Calculated properties

Task: estimate the AM05 result for In substituting for V in A15 V3Sn (space group Pm-3n) (1 in 24) (remark: doubtful: it includes the strain energy of another functional's geometry).
Answer: substitution energy E_sub 0.95 eV